Crystal; Space group; Functional; Result
monoclinic SrScBS₄; P2₁/m, #11; r²SCAN; "electron density of states mass 1.4 m_e; effective density of conduction states at 300 K 4.3e+19 per cm³; distance to the next conduction band 0.49 eV; hole mass 0.78 m_e; hole density of states mass 1.2 m_e; effective density of valence states at 300 K 3.4e+19 per cm³"
cubic Sr₂GaSbO₆; Fm3̄m, #225; r²SCAN; "electron density of states mass 0.23 m_e; effective density of conduction states at 300 K 2.8e+18 per cm³; distance to the next conduction band 4.07 eV; hole mass 1.8 m_e; hole density of states mass 5.1 m_e; effective density of valence states at 300 K 2.9e+20 per cm³"
MnGeO₃ ilmenite; -; r²SCAN+U; "electron density of states mass 0.32 m_e; effective density of conduction states at 300 K 4.6e+18 per cm³; distance to the next conduction band of its spin 2.40 eV; hole mass 3.7 m_e; hole density of states mass 6.8 m_e; effective density of valence states at 300 K 4.5e+20 per cm³"
orthorhombic KAuPuSe₃; Cmcm, #63; r²SCAN+rVV10; "electron density of states mass 7.4 m_e; effective density of conduction states at 300 K 5e+20 per cm³; distance to the next conduction band of its spin 0.00 eV; hole mass 1.9 m_e; hole density of states mass 3.0 m_e; effective density of valence states at 300 K 1.3e+20 per cm³"
trigonal CdAlIO₆; P3̄1c, #163; r²SCAN; "electron density of states mass 0.38 m_e; effective density of conduction states at 300 K 6e+18 per cm³; distance to the next conduction band 0.96 eV; hole mass 5.1 m_e; hole density of states mass 12 m_e; effective density of valence states at 300 K 1.1e+21 per cm³"
triclinic C₈H₁₁N₅O₃; P1̄, #2; r²SCAN+rVV10; "electron density of states mass 3.2 m_e; effective density of conduction states at 300 K 1.4e+20 per cm³; distance to the next conduction band 0.30 eV; hole mass 8.5 m_e; hole density of states mass 8.8 m_e; effective density of valence states at 300 K 6.6e+20 per cm³"
rhombohedral CsICl₂; R3̄m, #166; r²SCAN+rVV10; "electron density of states mass 1.8 m_e; effective density of conduction states at 300 K 6.1e+19 per cm³; distance to the next conduction band 2.18 eV; hole mass 3.3 m_e; hole density of states mass 5.7 m_e; effective density of valence states at 300 K 3.4e+20 per cm³"
NH4HCO2; Pc; r²SCAN+rVV10; "electron density of states mass 2.1 m_e; effective density of conduction states at 300 K 7.6e+19 per cm³; distance to the next conduction band 0.27 eV; hole mass 3.0 m_e; hole density of states mass 3.7 m_e; effective density of valence states at 300 K 1.8e+20 per cm³"
orthorhombic AcHF₄; Cmcm, #63; r²SCAN; "electron density of states mass 0.58 m_e; effective density of conduction states at 300 K 1.1e+19 per cm³; distance to the next conduction band 1.37 eV; hole mass 6.1 m_e; hole density of states mass 9.4 m_e; effective density of valence states at 300 K 7.2e+20 per cm³"
monoclinic LaAuO₃; P2₁/m, #11; r²SCAN; "electron density of states mass 6.2 m_e; effective density of conduction states at 300 K 3.9e+20 per cm³; distance to the next conduction band 0.72 eV; hole mass 2.1 m_e; hole density of states mass 2.4 m_e; effective density of valence states at 300 K 9.1e+19 per cm³"
BaAg2Te2; P-3m1; r²SCAN+rVV10; "electron density of states mass 0.15 m_e; effective density of conduction states at 300 K 1.5e+18 per cm³; distance to the next conduction band 0.29 eV; hole mass 0.43 m_e; hole density of states mass 0.81 m_e; effective density of valence states at 300 K 1.8e+19 per cm³"
trigonal SbSeF; P3m1, #156; r²SCAN+rVV10; "electron density of states mass 0.22 m_e; effective density of conduction states at 300 K 2.6e+18 per cm³; distance to the next conduction band 2.02 eV; hole mass 0.58 m_e; hole density of states mass 1.2 m_e; effective density of valence states at 300 K 3.3e+19 per cm³"
Ti6O11; P-1; r²SCAN+U; "electron density of states mass 2.3 m_e; effective density of conduction states at 300 K 9e+19 per cm³; distance to the next conduction band of its spin 0.00 eV; distance to the conduction bottom of the other spin 0.07 eV; hole mass 7.3 m_e; hole density of states mass 3.4 m_e"
Sr2MnNpO6; P21/c; r²SCAN+U; "electron density of states mass 5.7 m_e; effective density of conduction states at 300 K 3.4e+20 per cm³; distance to the next conduction band of its spin 0.00 eV; distance to the conduction bottom of the other spin 0.20 eV; hole mass 2.0 m_e; hole density of states mass 1.6 m_e"
Cs2KYF6; Fm-3m; r²SCAN; "electron density of states mass 0.48 m_e; effective density of conduction states at 300 K 8.4e+18 per cm³; distance to the next conduction band 1.08 eV; hole mass 11 m_e; hole density of states mass 29 m_e; effective density of valence states at 300 K 3.9e+21 per cm³"
triclinic C₁₂H₁₂BiBr₃N₂; P1̄, #2; r²SCAN+rVV10; "electron density of states mass 2.1 m_e; effective density of conduction states at 300 K 7.4e+19 per cm³; distance to the next conduction band 0.06 eV; hole mass 5.9 m_e; hole density of states mass 5.0 m_e; effective density of valence states at 300 K 2.8e+20 per cm³"